CaSnS2 in Cmcm; r2SCAN+rVV10; calculated smallest direct gap: 0.72 eV
SrCrF6 in C2/m; r2SCAN+U; calculated smallest direct gap: 0.99 eV
SrSnN2 in R-3m; PBE0; calculated smallest direct gap: 2.95 eV; calculated density: 6.84 g/cm³
Mn2Ge3O8 in P63/mmc; r2SCAN+U+rVV10; calculated smallest direct gap: 1.57 eV